DFT results

1. PdAuBi4 (space group P21/c), 197Au Mössbauer spectrum: r2SCAN+rVV10 Au quadrupole splitting 0.12 mm/s
2. monoclinic AuAg₅Te₄ (space group C2/m), 197Au nuclear gamma resonance (NGR) spectrum: r2SCAN+rVV10 Au quadrupole splitting -2.45 mm/s, main component Vzz of the EFG tensor at Au -22.9 ×10²¹ V/m², Au quadrupolar asymmetry parameter ηQ 0.25
3. orthorhombic In₄IrY (space group Pmma), 193Ir nuclear gamma resonance (NGR) spectrum: r²SCAN Ir quadrupole splitting -1.20 mm/s, main component Vzz of the EFG tensor at Ir -7.76 ×10²¹ V/m², Ir quadrupolar asymmetry parameter ηQ 0.03
4. La8CoRuIr2 (space group P2/m), 193Ir Mössbauer spectrum: r²SCAN Ir quadrupole splitting -1.97 mm/s, main component Vzz of the EFG tensor at Ir -11.2 ×10²¹ V/m², Ir quadrupolar asymmetry parameter ηQ 0.96
5. cubic Au₃Y₂La₂ (space group I2₁3), 197Au nuclear gamma resonance (NGR) spectrum: r²SCAN Au quadrupole splitting 2.32 mm/s, main component Vzz of the EFG tensor at Au 21.8 ×10²¹ V/m², Au quadrupolar asymmetry parameter ηQ 0.11
6. orthorhombic BiAu₂Na₄P (space group Amm2), 197Au nuclear gamma resonance (NGR) spectrum: r²SCAN Au quadrupole splitting -4.70 mm/s, main component Vzz of the EFG tensor at Au -42.5 ×10²¹ V/m², Au quadrupolar asymmetry parameter ηQ 0.51
7. tetragonal PtIrBa₂Ge (space group P4/nmm), 193Ir nuclear gamma resonance (NGR) spectrum: r²SCAN Ir quadrupole splitting 0.17 mm/s, main component Vzz of the EFG tensor at Ir 1.09 ×10²¹ V/m², Ir quadrupolar asymmetry parameter ηQ 0.00
8. rhombohedral Sn₄AgIr₂ (space group R-3m), 193Ir nuclear gamma resonance (NGR) spectrum: r²SCAN Ir quadrupole splitting -0.83 mm/s, main component Vzz of the EFG tensor at Ir -5.39 ×10²¹ V/m², Ir quadrupolar asymmetry parameter ηQ 0.00
9. tetragonal Bi₂IrTi₄ (space group I4/mcm), 193Ir nuclear gamma resonance (NGR) spectrum: r²SCAN Ir quadrupole splitting -1.69 mm/s, main component Vzz of the EFG tensor at Ir -10.8 ×10²¹ V/m², Ir quadrupolar asymmetry parameter ηQ 0.23
10. Y2IrAuAl4 (space group Amm2), 197Au Mössbauer spectrum: r²SCAN Au quadrupole splitting 1.78 mm/s, main component Vzz of the EFG tensor at Au 16.6 ×10²¹ V/m², Au quadrupolar asymmetry parameter ηQ 0.25
11. MgAu2F8 (space group I-4), 197Au Mössbauer spectrum: r²SCAN Au quadrupole splitting -1.77 mm/s, main component Vzz of the EFG tensor at Au -16.6 ×10²¹ V/m², Au quadrupolar asymmetry parameter ηQ 0.11
12. monoclinic RuAuF₆ (space group C2/m), 197Au nuclear gamma resonance (NGR) spectrum: r2SCAN+rVV10 Au quadrupole splitting -0.72 mm/s, main component Vzz of the EFG tensor at Au -6.64 ×10²¹ V/m², Au quadrupolar asymmetry parameter ηQ 0.41
13. rhombohedral SnZn₈Au₆ (space group R-3), 197Au nuclear gamma resonance (NGR) spectrum: r²SCAN Au quadrupole splitting -1.14 mm/s, main component Vzz of the EFG tensor at Au -10.2 ×10²¹ V/m², Au quadrupolar asymmetry parameter ηQ 0.59
14. tetragonal Ga₂IrTi₅ (space group I4/mmm), 193Ir nuclear gamma resonance (NGR) spectrum: r²SCAN Ir quadrupole splitting 3.82 mm/s, main component Vzz of the EFG tensor at Ir 24.8 ×10²¹ V/m², Ir quadrupolar asymmetry parameter ηQ 0.00
15. orthorhombic AuSc₂S (space group Cmcm), 197Au nuclear gamma resonance (NGR) spectrum: r²SCAN Au quadrupole splitting -3.35 mm/s, main component Vzz of the EFG tensor at Au -30.7 ×10²¹ V/m², Au quadrupolar asymmetry parameter ηQ 0.42
16. tetragonal ZnIrTi₄ (space group P4/mmm), 193Ir nuclear gamma resonance (NGR) spectrum: r²SCAN Ir quadrupole splitting -1.77 mm/s, main component Vzz of the EFG tensor at Ir -11.5 ×10²¹ V/m², Ir quadrupolar asymmetry parameter ηQ 0.00
17. hexagonal GaIrBa (space group P6₃/mmc), 193Ir nuclear gamma resonance (NGR) spectrum: r²SCAN Ir quadrupole splitting 2.15 mm/s, main component Vzz of the EFG tensor at Ir 13.9 ×10²¹ V/m², Ir quadrupolar asymmetry parameter ηQ 0.00
18. tetragonal Bi₃AuPd₄Sr₂ (space group P-4m2), 197Au nuclear gamma resonance (NGR) spectrum: r2SCAN+rVV10 Au quadrupole splitting 1.30 mm/s, main component Vzz of the EFG tensor at Au 12.3 ×10²¹ V/m², Au quadrupolar asymmetry parameter ηQ 0.00
19. YbAu (space group Pnma), 197Au Mössbauer spectrum: r²SCAN Au quadrupole splitting 1.51 mm/s, main component Vzz of the EFG tensor at Au 13.8 ×10²¹ V/m², Au quadrupolar asymmetry parameter ηQ 0.41
20. tetragonal AuIrMg₂ (space group I4/mmm), 197Au nuclear gamma resonance (NGR) spectrum: r²SCAN Au quadrupole splitting 2.44 mm/s, main component Vzz of the EFG tensor at Au 23.0 ×10²¹ V/m², Au quadrupolar asymmetry parameter ηQ 0.00
21. triclinic AuBaS₆ (space group P-1), 197Au nuclear gamma resonance (NGR) spectrum: r2SCAN+rVV10 Au quadrupole splitting 3.02 mm/s, main component Vzz of the EFG tensor at Au 27.9 ×10²¹ V/m², Au quadrupolar asymmetry parameter ηQ 0.37
22. orthorhombic AlIr₂YB (space group Cmcm), 193Ir nuclear gamma resonance (NGR) spectrum: r²SCAN Ir quadrupole splitting -3.11 mm/s, main component Vzz of the EFG tensor at Ir -20.1 ×10²¹ V/m², Ir quadrupolar asymmetry parameter ηQ 0.09
23. tetragonal IrNi₂Fe (space group P4/mmm), 193Ir nuclear gamma resonance (NGR) spectrum: r²SCAN Ir quadrupole splitting -0.43 mm/s, main component Vzz of the EFG tensor at Ir -2.79 ×10²¹ V/m², Ir quadrupolar asymmetry parameter ηQ 0.00
24. Ag7Au2 (space group P-31m), 197Au Mössbauer spectrum: r²SCAN Au quadrupole splitting 0.51 mm/s, main component Vzz of the EFG tensor at Au 4.81 ×10²¹ V/m², Au quadrupolar asymmetry parameter ηQ 0.00
25. orthorhombic IrRhMnW (space group Pmmm), 193Ir nuclear gamma resonance (NGR) spectrum: r²SCAN Ir quadrupole splitting 0.84 mm/s, main component Vzz of the EFG tensor at Ir 5.05 ×10²¹ V/m², Ir quadrupolar asymmetry parameter ηQ 0.70
26. trigonal IrSnAlO₆ (space group P-31c), 193Ir nuclear gamma resonance (NGR) spectrum: r²SCAN Ir quadrupole splitting 1.96 mm/s, main component Vzz of the EFG tensor at Ir 12.7 ×10²¹ V/m², Ir quadrupolar asymmetry parameter ηQ 0.00
27. tetragonal AuNa₆Br₈ (space group I4/mmm), 197Au nuclear gamma resonance (NGR) spectrum: r2SCAN+rVV10 Au quadrupole splitting -0.35 mm/s, main component Vzz of the EFG tensor at Au -3.31 ×10²¹ V/m², Au quadrupolar asymmetry parameter ηQ 0.00
28. orthorhombic AuAg₂Ba₃ (space group Cmmm), 197Au nuclear gamma resonance (NGR) spectrum: r²SCAN Au quadrupole splitting 0.06 mm/s
29. tetragonal In₄IrRh₃ (space group P4/mmm), 193Ir nuclear gamma resonance (NGR) spectrum: r²SCAN Ir quadrupole splitting 0.80 mm/s, main component Vzz of the EFG tensor at Ir 5.21 ×10²¹ V/m², Ir quadrupolar asymmetry parameter ηQ 0.00
30. hexagonal AuCN (space group P6mm), 197Au nuclear gamma resonance (NGR) spectrum: r2SCAN+rVV10 Au quadrupole splitting -7.06 mm/s, main component Vzz of the EFG tensor at Au -66.6 ×10²¹ V/m², Au quadrupolar asymmetry parameter ηQ 0.00
31. monoclinic Cu₂Ir (space group C2/m), 193Ir nuclear gamma resonance (NGR) spectrum: r²SCAN Ir quadrupole splitting 1.59 mm/s, main component Vzz of the EFG tensor at Ir 9.27 ×10²¹ V/m², Ir quadrupolar asymmetry parameter ηQ 0.83
32. orthorhombic Al₂GaIr₂CoTi₃ (space group Amm2), 193Ir nuclear gamma resonance (NGR) spectrum: r²SCAN Ir quadrupole splitting 3.36 mm/s, main component Vzz of the EFG tensor at Ir 21.7 ×10²¹ V/m², Ir quadrupolar asymmetry parameter ηQ 0.19